{"compound": "YCu2Si2", "space_group": "I4/mmm", "system": "(100) surface, 3.9 Å film", "method": "r2SCAN+SOC", "work function [eV]": 4.0}
{"compound": "Sr2PdCuAs2", "space_group": "P-6m2, #187", "system": "(11-20)-oriented surface, 8.4 Å film", "method": "r2SCAN meta-GGA", "work function [eV]": 3.7}
{"compound": "SrYAu2Zn2", "space_group": "P-3m1, #164", "system": "(11-20)-oriented surface, 9.1 Å film", "method": "DFT (PBEsol)", "work function [eV]": 3.4}
{"compound": "LiRuO3", "space_group": "P2_1/m, #11", "system": "(001)-oriented surface, 21.3 Å film", "method": "HSE06 hybrid DFT", "work function [eV]": 6.4}
{"compound": "ordered Sc0.75In0.25N", "space_group": "Pmmn, #59", "system": "(100)-oriented surface, 8.0 Å film", "method": "DFT (PBEsol)", "work function [eV]": 3.7}
{"compound": "SrAuP", "space_group": "I-4m2, #119", "system": "(100)-oriented surface, 4.3 Å film", "method": "r2SCAN meta-GGA", "work function [eV]": 2.7}
{"compound": "SrMgPd2Ga", "space_group": "I-4m2", "system": "(100) surface, 8.4 Å film", "method": "DFT-LDA", "work function [eV]": 3.8}
{"compound": "Sc3FeGa3Sn2", "space_group": "P-62m, #189", "system": "(10-10)-oriented surface, 12.0 Å film", "method": "DFT (PBEsol)", "work function [eV]": 3.8}
{"compound": "Au2PdSn", "space_group": "I-4m2", "system": "(100) surface, 4.1 Å film", "method": "HSE12s", "remark": "doubtful", "work function [eV]": 4.6}
{"compound": "ZrTi2Mn", "space_group": "P4/mmm, #123", "system": "(110)-oriented surface, 4.2 Å film", "method": "HSE06 hybrid DFT", "work function [eV]": 3.9}
{"compound": "Mg2HfPt3", "space_group": "P-3m1, #164", "system": "(10-10)-oriented surface, 3.9 Å film", "method": "mBEEF", "remark": "doubtful", "work function [eV]": 3.8}
{"compound": "BaCu4As2", "space_group": "R-3m, #166", "system": "(10-10)-oriented surface, 6.0 Å film", "method": "DFT (PBEsol)", "work function [eV]": 3.3}
{"compound": "WMo", "space_group": "P4/nmm", "system": "(100) surface, 8.9 Å film", "method": "N12", "work function [eV]": 4.4}
{"compound": "V3Ru5", "space_group": "Pbam, #55", "system": "(100)-oriented surface, 10.4 Å film", "method": "r2SCAN meta-GGA", "work function [eV]": 4.2}
{"compound": "Au2Sb", "space_group": "P63/mmc", "system": "(11-20) surface, 6.2 Å film", "method": "MS-PBEl", "work function [eV]": 4.6}
{"compound": "Sn5BiSe6", "space_group": "C2/m, #12", "system": "(010)-oriented surface, 18.6 Å film", "method": "r2SCAN meta-GGA", "work function [eV]": 3.8}